Calculated properties

Calculations on the C adatom on the (111) surface of Rh [#225] (unreconstructed vicinal (332), close-packed B-type steps (triangular microfacet), terrace width 12.3 Å, one C per 8.0 Å of step length, C at a step site bound to 1 step-edge, 1 terrace and 2 step-foot Rh) with RPBE on rescaled PBEsol geometries (remark: not checked against measurements; a single point with large forces left, so relaxing it would change the energy) yield an energy relative to its best terrace site of -0.26 eV. With DFT-PBEsol, we obtain for the P adatom on the (111) surface of Cu [#225] (surface: vicinal (557) (no reconstruction), step: type A (close-packed, square microfacet), terrace width: 12.4 Å, coverage: 1 P per 7.6 Å of step, site: terrace-center hcp, coordination: 3 terrace Cu) (remark: not checked against measurements) an energy relative to its best terrace site of 0.08 eV.